Calculated properties

Calculations on Zr2VAl3 [R-3m] with HSE12s (remark: doubtful) yield a volume of 18.0 Å³ per atom.